{"compound": "gas-phase reaction SbCl2(NH2) → SbCl2 + NH2", "method": "ωB97M-V//PBE0-D3(BJ)", "remark": "not checked against measurements", "bond dissociation energy at 298 K (as an enthalpy) [kJ/mol]": 281.8, "Gibbs energy change on reaction at 298 K and 1 bar [kJ/mol]": 237, "Gibbs energy change on reaction at 500 K and 1 bar [kJ/mol]": 207, "Gibbs energy change on reaction at 700 K and 1 bar [kJ/mol]": 177}
{"compound": "gas-phase reaction SiMe3(NSi2H6) → SiMe3 + NSi2H6", "system": "NSi2H6: disilylamido", "method": "ωB97M(2)//PBE0-D3(BJ)", "remark": "not checked against measurements", "bond dissociation energy at 298 K (as an enthalpy) [kJ/mol]": 493.8}